Formula	System	Functional	TS distance between the Si and Ge atoms that become bonded [Å]	TS distance between the Cl and Ge atoms that become bonded [Å]	Transition-state interatomic distance of the Si–Cl bond broken in the reaction [Å]	Lower limit of the transition-state imaginary frequency [cm^-1]
Cl/Ge(001)-(2×1), Cl-covered everywhere but the reaction site	reaction SiCl4(g) → SiCl3* + Cl* (dissociative adsorption) at the two atoms of one dimer (bare Ge and bare Ge), 2.56 nm² cell	r2SCAN+rVV10	2.96	2.39	2.28	105